HSE06 ΔSCF on r2SCAN+rVV10 geometries gives a surface Ga atom (bonded to 4 O, and to Cl of the adsorbate; 1.0 Å below the adsorbate-free surface's top heavy atom) beside the adsorbed product of the step O-H* + HfCl4 → O-HfCl3* + HCl on amorphous InGaZnO4 with 6.9 OH per nm² (coverage 0.86 per nm²) (remark: its lab check passed, but had no case like this; one small patch, and a learned potential made the glass; the surface is metastable, as it has a lower form; the product may have lower forms) a XPS chemical shift of Ga 2p3/2 from the substrate component of 0.91 eV.